Crystal  System  Theory  ΔEf [eV]
cotunnite-type CaF2  neutral missing F atom (VF) (3-fold site), 24-atom supercell, Ca-rich conditions  MACE-MPA-0 (machine-learned potential)  0.51